Task: estimate the DFT-r2SCAN result for a Ga atom (neighbours O at 1.82, 1.84 and 1.86 Å; H at 1.60 Å; nearest metal Zn at 2.99 Å; 1.6 Å from the defect) at an O vacancy with one H 2.2 Å away (charge -1; as H on metal; the missing O was bonded to 3 Ga; the metals nearest to the vacant site are Ga at 1.6 Å, Ga at 1.6 Å, Ga at 2.5 Å, Ga at 3.2 Å and Ga at 3.3 Å) in a-In–Ga–Zn–O with cation ratio In:Ga:Zn = 1:3:2 (remark: not checked against measurements; a learned potential made the glass; metals trap two of the electrons, and in HSE06 such forms are almost never as stable as charge +1; without the cell's charged background, about 0.2 eV higher per unit of positive charge; with the core hole its sign may differ).
Answer: initial-state Ga 1s core-level binding energy shift relative to the Ga average in the defect-free film -0.13 eV and initial-state ΔBE(Ga 1s) vs. the same atom without the defect -0.40 eV

Q: What does DFT-r2SCAN give for a Ga atom (bonded to 4 O; 2.25 Å from the defect) at interstitial H (charge -1; as a hydroxyl; nearest metals Ga at 2.2 Å, Zn at 2.3 Å, In at 2.4 Å, In at 3.0 Å and In at 3.0 Å) in a-In–Ga–Zn–O with cation ratio In:Ga:Zn = 2:1:1 (remark: not checked against measurements; a learned potential made the glass; it may ionize in a larger cell; metals trap two of the electrons, and in HSE06 such forms are almost never as stable as charge +1; without the cell's charged background, about 0.2 eV higher per unit of positive charge; with the core hole its sign may differ)?
A: The initial-state Ga 1s core-level binding energy shift relative to the Ga average in the defect-free film is 0.01 eV and the initial-state ΔBE(Ga 1s) vs. the same atom without the defect is 0.02 eV.

Q: What does DFT-r2SCAN give for a Ga atom (with a share of the trapped electrons; neighbours O at 1.87, 1.89, 1.96 and 1.98 Å; nearest metal In at 2.71 Å; 1.7 Å from the defect) at an O vacancy (charge 0; the missing O was bonded to 1 In and 2 Ga; nearest metals Ga at 1.7 Å, In at 1.8 Å, Ga at 2.4 Å, Ga at 3.4 Å and Ga at 3.4 Å) in amorphous indium-gallium oxide (1:2 In:Ga) (remark: not checked against measurements; a learned potential made the glass; it may ionize in a larger cell; with the core hole its sign may differ)?
A: The initial-state Ga 1s core-level binding energy shift relative to the Ga average in the defect-free film is -0.39 eV and the initial-state ΔBE(Ga 1s) vs. the same atom without the defect is 0.07 eV.

Q: What does DFT-r2SCAN give for a Ga atom (bonded to 4 O; 3.03 Å from the defect) at an O vacancy (charge +2; the missing O was bonded to 1 In and 3 Ga; nearest metals Ga at 2.2 Å, Ga at 2.3 Å, Ga at 2.3 Å, In at 2.7 Å and Ga at 3.0 Å) in amorphous In-Ga oxide (In:Ga = 1:1) (remark: not checked against measurements; a learned potential made the glass; without the cell's charged background, about 0.2 eV higher per unit of positive charge; with the core hole its sign may differ)?
A: The initial-state Ga 1s core-level binding energy shift relative to the Ga average in the defect-free film is 0.25 eV and the initial-state ΔBE(Ga 1s) vs. the same atom without the defect is 0.25 eV.

Q: What does DFT-r2SCAN give for a Ga atom (bonded to 5 O; 2.87 Å from the defect) at interstitial H (charge -1; as a hydroxyl; nearest metals Ga at 2.4 Å, In at 2.6 Å, Ga at 2.7 Å, Ga at 2.9 Å and Ga at 2.9 Å) in amorphous indium-gallium oxide (1:5 In:Ga) (remark: not checked against measurements; a learned potential made the glass; metals trap two of the electrons, and in HSE06 such forms are almost never as stable as charge +1; without the cell's charged background, about 0.2 eV higher per unit of positive charge; with the core hole its sign may differ)?
A: The initial-state Ga 1s core-level binding energy shift relative to the Ga average in the defect-free film is -0.44 eV and the initial-state ΔBE(Ga 1s) vs. the same atom without the defect is 0.02 eV.

Q: What does DFT-r2SCAN give for a Ga atom (bonded to 4 O; 2.83 Å from the defect) at interstitial H (charge -1; as H on metal; nearest metals In at 1.8 Å, Ga at 2.5 Å, Ga at 2.8 Å, Ga at 2.9 Å and Ga at 3.0 Å) in amorphous indium-gallium oxide (2:1 In:Ga) (remark: not checked against measurements; a learned potential made the glass; usually not the lowest form at this charge; includes a lasting rearrangement of the glass; without the cell's charged background, about 0.2 eV higher per unit of positive charge; with the core hole its sign may differ)?
A: The initial-state Ga 1s core-level binding energy shift relative to the Ga average in the defect-free film is 0.25 eV and the initial-state ΔBE(Ga 1s) vs. the same atom without the defect is -0.01 eV.

Q: What does DFT-r2SCAN give for a Ga atom (bonded to 4 O; 3.91 Å from the defect) at an O vacancy holding two H (charge 0; as two H on metals; the missing O was bonded to 3 In and 1 Zn; nearest metals In at 2.1 Å, In at 2.1 Å, Zn at 2.3 Å, In at 2.5 Å and Zn at 2.9 Å) in a-In–Ga–Zn–O with cation ratio In:Ga:Zn = 3:1:1 (remark: not checked against measurements; a learned potential made the glass; with the core hole its sign may differ)?
A: The initial-state Ga 1s core-level binding energy shift relative to the Ga average in the defect-free film is -0.32 eV and the initial-state ΔBE(Ga 1s) vs. the same atom without the defect is -0.05 eV.

Q: What does DFT-r2SCAN give for a Ga atom (bonded to 4 O; 2.93 Å from the defect) at interstitial H (charge -1; as H on metal; nearest metals Zn at 1.6 Å, Zn at 2.0 Å, Zn at 2.4 Å, Ga at 2.5 Å and Ga at 2.9 Å) in amorphous gallium-zinc oxide (1:2 Ga:Zn) (remark: not checked against measurements; a learned potential made the glass; usually not the lowest form at this charge; includes a lasting rearrangement of the glass; without the cell's charged background, about 0.2 eV higher per unit of positive charge; with the core hole its sign may differ)?
A: The initial-state Ga 1s core-level binding energy shift relative to the Ga average in the defect-free film is -0.67 eV and the initial-state ΔBE(Ga 1s) vs. the same atom without the defect is 0.00 eV.

Q: What does DFT-r2SCAN give for a Ga atom (bonded to 4 O; 3.73 Å from the defect) at interstitial H (charge -1; as H on metal; nearest metals In at 1.8 Å, Ga at 2.3 Å, In at 2.9 Å, In at 2.9 Å and In at 3.7 Å) in a-In–Ga–Zn–O with cation ratio In:Ga:Zn = 10:1:1 (remark: not checked against measurements; a learned potential made the glass; usually not the lowest form at this charge; without the cell's charged background, about 0.2 eV higher per unit of positive charge; with the core hole its sign may differ)?
A: The initial-state Ga 1s core-level binding energy shift relative to the Ga average in the defect-free film is -0.39 eV and the initial-state ΔBE(Ga 1s) vs. the same atom without the defect is -0.07 eV.

Task: estimate the DFT-r2SCAN result for a Ga atom (bonded to 5 O; 3.18 Å from the defect) at an O vacancy (charge +2; the missing O was bonded to 2 Ga and 1 Zn; nearest metals Ga at 1.8 Å, Zn at 2.4 Å, Ga at 2.5 Å, Ga at 3.2 Å and Ga at 3.5 Å) in amorphous gallium-zinc oxide (5:1 Ga:Zn) (remark: not checked against measurements; a learned potential made the glass; without the cell's charged background, about 0.2 eV higher per unit of positive charge; with the core hole its sign may differ).
Answer: initial-state Ga 1s core-level binding energy shift relative to the Ga average in the defect-free film 0.35 eV and initial-state ΔBE(Ga 1s) vs. the same atom without the defect 0.06 eV

Q: What does DFT-r2SCAN give for a Ga atom (bonded to 4 O; to 5 O without the defect; 3.47 Å from the defect) at an O vacancy (charge 0; the missing O was bonded to 3 Ga; nearest metals Ga at 1.6 Å, Ga at 1.7 Å, Ga at 1.8 Å, Ga at 3.2 Å and Ga at 3.4 Å) in amorphous form of Ga2O3 (remark: not checked against measurements; a learned potential made the glass; with the core hole its sign may differ)?
A: The initial-state Ga 1s core-level binding energy shift relative to the Ga average in the defect-free film is 0.37 eV and the initial-state ΔBE(Ga 1s) vs. the same atom without the defect is 0.13 eV.

Task: estimate the DFT-r2SCAN result for a Ga atom (bonded to 5 O; 3.35 Å from the defect) at an O vacancy holding two H (charge 0; as two H on metals; the missing O was bonded to 2 In, 1 Ga and 1 Zn; nearest metals Zn at 2.1 Å, In at 2.2 Å, Ga at 2.3 Å, In at 2.4 Å and In at 3.3 Å) in a-In–Ga–Zn–O with cation ratio In:Ga:Zn = 1:2:1 (remark: not checked against measurements; a learned potential made the glass; with the core hole its sign may differ).
Answer: initial-state Ga 1s core-level binding energy shift relative to the Ga average in the defect-free film -0.11 eV and initial-state ΔBE(Ga 1s) vs. the same atom without the defect -0.16 eV